Al at the (21-31) twin boundary in hcp Ru, one solute atom per 0.93 nm² | RPBE (remark: the same calculation in r2SCAN missed its lab check) | segregation energy from a substitutional site in bulk Ru (negative if bound) (most stable site): -0.56 eV
titanium segregated at the Ru(0001)∥TiN(001) coincidence interface, one solute atom per 1.01 nm², matched at 16:11 surface cells, rotated by 4.3°, TiN strained by 3.1% and -0.2% | PBEsol (remark: not checked against measurements; an idealized interface, with no sites tried inside the TiN) | segregation energy from a substitutional site in bulk Ru (negative if bound) (most stable site): -0.80 eV
Ta at the Ru(0001)/O-terminated α-quartz SiO2(0001) coincidence interface, most stable interstitial site, one solute atom per 0.82 nm², matched at 13:4 surface cells, rotated by 13.9°, SiO2 strained by -0.9% and -0.9% | r²SCAN (remark: not checked against measurements; an idealized interface, with no sites tried inside the SiO2; an atom of the other material was displaced) | segregation energy from a substitutional site in bulk Ru (negative if bound): -2.56 eV
Si at the coincidence interface between Ru(0001) and β-Si3N4(0001), substituting on the most compressed Ru site, one solute atom per 1.58 nm², matched at 25:3 surface cells, rotated by 30°, Si3N4 strained by 2.6% and 2.6% | r²SCAN (remark: not checked against measurements; an idealized interface, with no sites tried inside the Si3N4) | segregation energy from a substitutional site in bulk Ru (negative if bound): -0.19 eV